Q: What does r²SCAN give for an O atom (bonded to 1 In and 3 Zn at 1.95 to 2.13 Å) in amorphous indium-zinc oxide (1:2 In:Zn) (defect-free, melt-quenched sample 1) (remark: such values missed their lab check; a learned potential made the glass)?
A: The quadrupole coupling C_Q of ¹⁷O is 2.09 MHz and the field-gradient asymmetry η is 0.38.

Task: estimate the LAK on r²SCAN geometries result for an O atom (bonded to 3 In; 2.77 Å from the defect) at an O vacancy holding one H (charge +1; as H on metal; the missing O was bonded to 3 In and 1 Zn; nearest metals In at 2.0 Å, Zn at 2.5 Å, In at 2.6 Å, In at 2.8 Å and In at 3.0 Å) in amorphous indium-zinc oxide (5:1 In:Zn) (remark: such values missed their lab check; a learned potential made the glass).
Answer: quadrupole coupling C_Q of ¹⁷O 5.08 MHz

Q: What does HSE06 on r²SCAN geometries give for an O atom (of a hydroxyl; neighbours Ga at 1.88 Å (which has 4 O), Ga at 2.12 Å (5 O), In at 2.39 Å (6 O); H at 0.999 Å; 1.0 Å from the defect) at interstitial H (charge +1; as a hydroxyl; nearest metals Ga at 2.3 Å, Ga at 2.3 Å, Ga at 2.5 Å, Ga at 2.9 Å and In at 3.2 Å) in amorphous indium-gallium oxide (1:1 In:Ga) (remark: such values missed their lab check; a learned potential made the glass; the sign means little, as η is near 1)?
A: The quadrupole coupling C_Q of ¹⁷O is -5.03 MHz and the field-gradient asymmetry η is 0.90.

Task: estimate the HSE06 on r²SCAN geometries result for an O atom (bonded to 3 In; 3.23 Å from the defect) at an O vacancy (charge 0; the missing O was bonded to 2 In and 2 Zn; nearest metals In at 1.6 Å, In at 1.9 Å, Zn at 2.4 Å, Zn at 3.1 Å and Ga at 3.6 Å) in amorphous InGaZnO₄ with a low mass density of 5.53 g cm⁻³ (remark: such values missed their lab check; a learned potential made the glass).
Answer: quadrupole coupling C_Q of ¹⁷O 4.15 MHz

Task: estimate the HSE06 on r²SCAN geometries result for an O atom (bonded to 1 Ga and 3 Zn; 2.81 Å from the defect) at interstitial H (charge -1; as a hydroxyl; nearest metals Ga at 2.4 Å, Zn at 2.5 Å, Zn at 2.6 Å, Zn at 2.7 Å and Ga at 2.9 Å) in amorphous phase of In-Ga-Zn-O with 1:3:6 cation stoichiometry (remark: such values missed their lab check; a learned potential made the glass; metals trap two of the electrons, and in HSE06 such forms are almost never as stable as charge +1; includes a lasting rearrangement of the glass).
Answer: quadrupole coupling C_Q of ¹⁷O 2.08 MHz

Q: What does HSE06 on r²SCAN geometries give for an O atom (bonded to 2 Ga and 1 Zn; 2.57 Å from the defect) at an O vacancy (charge 0; the missing O was bonded to 2 Ga and 2 Zn; nearest metals Zn at 1.7 Å, Ga at 1.8 Å, Ga at 1.8 Å, Zn at 2.6 Å and Zn at 3.1 Å) in amorphous Ga-Zn oxide (Ga:Zn = 1:1) (remark: such values missed their lab check; a learned potential made the glass)?
A: The quadrupole coupling C_Q of ¹⁷O is 6.14 MHz.

Q: What does r²SCAN with semicore states give for an O atom (bonded to 4 In at 2.18 to 2.25 Å) in amorphous indium-zinc oxide (1:3 In:Zn) (defect-free, melt-quenched sample 3) (remark: such values missed their lab check; a learned potential made the glass)?
A: The quadrupole coupling C_Q of ¹⁷O is -2.13 MHz.

Task: estimate the r²SCAN result for an O atom (bonded to 3 In and 1 Ga; 2.80 Å from the defect) at an O vacancy (charge +2; the missing O was bonded to 2 In, 1 Ga and 1 Zn; nearest metals Zn at 1.9 Å, In at 2.3 Å, In at 2.5 Å, Ga at 2.5 Å and Ga at 3.6 Å) in amorphous In-Ga-Zn oxide (In:Ga:Zn = 10:1:1) (remark: such values missed their lab check; a learned potential made the glass).
Answer: quadrupole coupling C_Q of ¹⁷O 3.65 MHz and field-gradient asymmetry η 0.57